compound  symmetry  system  functional  remark  result
monoclinic HfO2  -  Sc–vacancy complex (Sc_Hf–V_O)  r2SCAN  -  transition level ε(+1/0) measured from the VBM 3.23 eV; transition level ε(0/−1) measured from the VBM 3.79 eV; transition level ε(−1/−2) measured from the VBM 4.70 eV
Cu2SiTe3  Cc  interstitial H  r2SCAN+rVV10 with HSE06 band edges  -  transition level ε(0/−1) measured from the VBM 0.03 eV; transition level ε(0/−1) measured down from the CBM 0.84 eV
orthorhombic V2O5  Pnma  vacancy on the O sublattice (v_O), direct coordinates 0.29 0.25 0.88, Wyckoff symbol 4c  DD-RSH-CAM  further charges may be stable  transition level ε(+2/+1) measured from the VBM 2.57 eV; transition level ε(+2/+1) measured down from the CBM 2.36 eV
monoclinic Zn2MgTe3  Cc  Li substituting for Mg (Li_Mg)  DD-RSH-CAM  -  transition level ε(0/−1) measured from the VBM 0.08 eV; transition level ε(0/−1) measured down from the CBM 3.05 eV
Cu2HfSe3  C2/m  Hf on Cu's site, site 4i at 0.04 0 0.16  HSE06  further charges may be stable  transition level ε(+3/+2) measured from the VBM 0.51 eV; transition level ε(+3/+2) measured down from the CBM 0.76 eV; transition level ε(+2/+1) measured from the VBM 0.74 eV; transition level ε(+2/+1) measured down from the CBM 0.53 eV
orthorhombic Au2BaP4  Fddd  C substituting for P (C_P)  HSE06  -  transition level ε(+1/0) measured from the VBM 0.22 eV; transition level ε(+1/0) measured down from the CBM 0.47 eV; transition level ε(0/−1) measured from the VBM 0.61 eV; transition level ε(0/−1) measured down from the CBM 0.08 eV
BaBe2Si2O7  Pmn21  P on Si's site  r2SCAN with HSE06 band edges  further charges may be stable  transition level ε(+1/−1) measured from the VBM 5.91 eV; transition level ε(+1/−1) measured down from the CBM 1.73 eV
3R-InAgO2  -  Pm substituting for Ag (Pm_Ag)  r2SCAN with HSE06 band edges  further charges may be stable; 4f levels left out  transition level ε(+2/+1) measured from the VBM 1.37 eV; transition level ε(+2/+1) measured down from the CBM 0.25 eV; transition level ε(+1/0) measured from the VBM 1.56 eV; transition level ε(+1/0) measured down from the CBM 0.06 eV